First-principles data

Calculations on ZrTi₂S₂Se₄ (C2) with HISS yield a calculated Eg^dir of 1.542 eV.